Calculated properties

Formula & Symmetry & Case & Method & Result \\
\hline
orthorhombic Ni4Pt2FeMn & Pmm2, No. 25 & neutral platinum-on-nickel antisite (site 1 of 4), 32-atom cell, from the pure elements & SevenNet-l3i5 (machine-learned potential) & formation energy E_f 0.55 eV \\
cubic FeSi & Pm-3m, No. 221 & gallium-for-silicon substitution, 1 in 16 & PBEsol+DMFT & long-time d-shell moment in the paramagnet (maximum over sites) 0.068 μ_B; highest instantaneous on-site magnetic moment of the d electrons 1.556 μ_B \\